DFT results

Calculations on breakdown of CH2C(C)CC(CH)CH already adsorbed on ruthenium (10-15) into CH2C(C)CCCH* and CH* with harmonic transition-state theory on rev-vdW-DF2 (remark: this method missed its lab check on barriers) yield a log10 of the forward rate constant in s⁻¹ (200 °C) of 7.2, a log10 of the forward rate constant in s⁻¹ (300 °C) of 8.3, a log10 of the forward rate constant in s⁻¹ (400 °C) of 9.0 and a log10 of the backward rate constant in s⁻¹ (300 °C, per site at unit coverages) of -0.9.
With harmonic transition-state theory on rev-vdW-DF2, we obtain for breakdown of MoO(OH)Cl2 already adsorbed on molybdenum (321) into MoOCl2* and OH* (remark: this method missed its lab check on barriers; further bonds break past the saddle) a log10 of the forward rate constant in s⁻¹ (200 °C) of 8.5, a log10 of the forward rate constant in s⁻¹ (300 °C) of 9.3, a log10 of the forward rate constant in s⁻¹ (400 °C) of 9.8 and a log10 of the backward rate constant in s⁻¹ (300 °C, per site at unit coverages) of 5.1.